DFT results

Formula & System & Functional & Remark & Result \\
\hline
bare Ru(0001) & surface Ru atom (bonded to 9 Ru, and to O and C of the adsorbate; level with the adsorbate-free surface's top heavy atom) beside reacted W(CO)6 (split into C5O5W (on Ru) and CO (on Ru)), coverage 0.99 per nm² & r2SCAN ΔSCF on r2SCAN+rVV10 geometries & its lab check passed, but had no case like this; other products may be lower & core-level Ru 3d5/2 binding energy (from the Fermi level, calibrated to one measured line) 279.86 eV; core-level Ru 3d5/2 binding-energy shift (relative to the substrate's own line) -0.13 eV; initial-state part of the Ru 3d5/2 shift (relative to the substrate's own line) -0.09 eV; final-state (screening) part of the Ru 3d5/2 shift (relative to the substrate's own line) -0.04 eV \\
clean RuAl(110) & surface Ru atom (bonded to 6 Al and 4 Ru, and to C of the adsorbate; 0.1 Å above the adsorbate-free surface's top heavy atom; one of 2 alike) beside reacted Mo(CO)6 (split into C5MoO5 (on Al and Ru) and CO (on Al and Ru)), coverage 1.00 per nm² & r2SCAN ΔSCF on r2SCAN+rVV10 geometries & its lab check passed, but had no case like this; its calibration, in a metal, may not carry over; other products may be lower & core-level Ru 3d5/2 binding energy (from the Fermi level, calibrated to one measured line) 278.70 eV \\